DFT-r2SCAN run on YLF (LiYF4) finished: top Γ-point phonon frequency ν_max with the long-range dipole-dipole (LO-TO) correction = 587 cm-1
BLYP run on rhombohedral KAl3(SO4)2(OH)6 (R-3m, rhombohedral) finished: formation enthalpy = -1.82 eV atom⁻¹; vs experiment: formation enthalpy = -5169.8 kJ/mol (alunite, 298 K, synthetic, almost stoichiometric)
B3LYP run on thenardite-type Cd2SiO4 finished: isotropic shear modulus = 42.6 GPa, effective isotropic Young modulus Y = 114 GPa, polycrystalline Poisson's ratio ν = 0.334, second-order elastic constant C11 = 164 GPa, second-order elastic constant C12 = 54.1 GPa, second-order elastic constant C13 = 129 GPa
PBE+D3 run on tetragonal Ru2Ge3 (P-4c2, tetragonal) finished: formation enthalpy = -0.39 eV atom⁻¹
r2SCAN+rVV10 run on scheelite-type BaWO4 (I41/a) finished: low-frequency dielectric constant = 8.6; vs experiment: static permittivity = 8.2 (ceramic, microwave frequency, sintered)
OFR2 run on orthorhombic VAu2 (Cmcm, orthorhombic) (remark: in its own antiferromagnetic order) finished: magnetic moment per atom = 0.00 Bohr magnetons per atom
revPBE run on infinite-layer LaNiO2 finished: theoretical Eg = 0.00 eV
DFT-PBE run on triclinic Tl4Ta2S11 (P-1, triclinic) finished: formation enthalpy = -0.58 eV atom⁻¹